Q: What does PW6B95-D3(BJ) on a saddle from the learned potential OrbMol-v2 give for the gas-phase abstraction Ru(CH3)Cp(CO)2 + O → Ru(CH2)Cp(CO)2 + OH (remark: not checked against measurements; DFT didn't confirm this saddle)?
A: The transition-state electronic energy relative to the separated reactants (triplet path, step 2 of 2) is -17.6 kJ/mol.

Task: estimate the r2SCAN meta-GGA result for a substitutional N impurity at the O site (N_O) in bixbyite diindium trioxide (Ia-3, No. 206) (spin-polarized, total moment 0 μB at charge state +1 and 1 μB at charge state 0) (remark: one charge is never the lowest (negative U); one vibration describes it poorly; such barriers missed their lab check, and real ones can be far lower).
Answer: classical capture barrier from the configuration-coordinate curves (electron capture at charge +1) 0.48 eV

Task: estimate the r2SCAN+rVV10 result for the ligand transfer F* + AlCl(CH3)2 → CH3* + AlFCl(CH3), which hands CH3 to the added Zr atom (originally bonded to 6 F) on β-ZrF4(100) carrying one extra ZrF4 formula unit (cell area 1.54 nm²) (remark: a surface atom is also pulled from its site; the product has a lower form).
Answer: zero-point correction to the reaction energy (from the separated reactants to the separated products) -0.02 eV

Q: What does PBEsol on HSE06 geometries give for a F–Ti defect pair (F_i–Ti_Zr) in monoclinic zirconium(IV) oxide (charge -2, spin 1/2, about C1 symmetry, nucleus: Zr with 7 O at 2.03 to 2.33 Å, 3.74 Å from the atom with the most spin)?
A: The net spin on the atom (in its Voronoi cell) is 0.013 electrons.

Task: estimate the r2SCAN+rVV10 on r2SCAN geometries result for one impact of a neutral 25 eV Ar atom on Si(100)-(2×1), with one H on each dimer atom, after adding 5.1 HF per nm² (incident along the normal, aimed at a point 0.1 Å from the highest Si atom, on a line that passes 1.17 Å from H 1.0 Å above the top and 1.29 Å from H 0.5 Å above the top, slab at 0 K) (remark: not checked against measurements; a longer run might end differently; one trajectory, not a mean).
Answer: lasting energy change (of the relaxed slab and whatever left it, at rest, over the untouched slab and the free projectile) 2.49 eV

Task: estimate the r2SCAN meta-GGA result for a substitutional Pd impurity at the Al site (Pd_Al) in ordered Ga0.75Al0.25P (P-43m, No. 215) (ordered alloy) (remark: the spin is unsure).
Answer: unpaired electrons (charge +2) 1, unpaired electrons (charge -2) 1, unpaired electrons (charge -3) 0.0, local moment on the Pd atom (charge +2, in its PAW sphere) 0.22 μB and local moment on the Pd atom (charge -2, in its PAW sphere) 0.35 μB

Task: estimate the ωB97X-D3(BJ) result for the product-side complex on the gas-phase ligand-exchange pathway from TiHBr3 + SiH4 to TiH2Br2 + SiH3Br (multiplicity = 1).
Answer: entropy at 298 K and 1 bar relative to the separated reactants -122.6 J/(mol K) and total Hirshfeld charge on the first reactant's atoms -0.10 e

Task: estimate the DFT-LDA result for antipolar orthorhombic (Pbca) HfO2 doped with 12.5 cat.% Gd, charge-compensated by oxygen vacancies on 3.12% of the O sites (polar-phase (001) in-plane lattice, ε_∥ = +2%, this phase in its lowest-energy epitaxial orientation, single quasirandom Hf28Gd4O62 supercell) (remark: not checked against measurements).
Answer: energy relative to the polar Pca21 film -19.0 meV per formula unit

Task: estimate the RPBE//rev-vdW-DF2 result for CH/Ni2Al3(10-11) (Al-terminated) (remark: the same calculation in rev-vdW-DF2 missed its lab check).
Answer: formation energy (against CH4(g) and H2(g)) 0.41 eV

Task: estimate the PBEsol on HSE06 geometries result for a W–Sc defect pair (W_Hf–Sc_Hf) in monoclinic hafnium(IV) oxide (charge 0, spin 1/2, about C1 symmetry, nucleus: O with 1 W at 1.92 Å and 2 Hf at 2.15 to 2.18 Å, 1.92 Å from the atom with the most spin) (remark: the sign means little, as η is near 1).
Answer: quadrupole coupling eQVzz/h of ¹⁷O -2.17 MHz

Task: estimate the r2SCAN+rVV10 with PBEsol's Born charges and ε∞ result for an anatase cell of 16 TiO2 units with 1 Y and 1 V occupying Ti positions (most stable of the configurations tested, unstressed P1 structure, axes as in ideal anatase with a ≤ b, single-domain constant-strain values at 0 K) (remark: this method missed its lab check; seems to include a switch that may be irreversible; the cell is polar, so this may be a frozen ferroelectric's response).
Answer: permittivity between fields of ±1 MV/cm (along b) 79.9, polarization induced by 1 MV/cm (along b, in the stiffer sense) 4.48 μC/cm², energy density stored at 1 MV/cm (along b, in the stiffer sense) 2.19 J/cm³, polarization induced by 1 MV/cm (along b, in the softer sense) 9.50 μC/cm² and energy density stored at 1 MV/cm (along b, in the softer sense) 2.63 J/cm³

Q: What does r2SCAN-D4/SMD//B3LYP-D4 give for the aqueous cleavage of the Sn-O bond of Sn(OH)3-OIn(OH)2(H2O) (a cluster model of an oxide of In, Ga, Zn or Sn, such as IGZO or ITO) by acid hydrolysis with H3O⁺ (reactants plus 3 explicit H2O, etchant conc. 1 M, hydrolysis route) (remark: this method missed its lab check; the metal has fewer neighbors than in many solids, so may react far more easily than its film; the metal may hold too few waters; ωB97M-V's barriers on metals are below measured ones; forms with a further bridge, which can be much lower, were left out)?
A: The Gibbs energy barrier at 25 °C (largest rise from the reactants or any minimum reached first) is 50.2 kJ/mol and the log10 of the Eyring rate per bond in s⁻¹ (25 °C, 1 mol/L of etchant) is 4.0.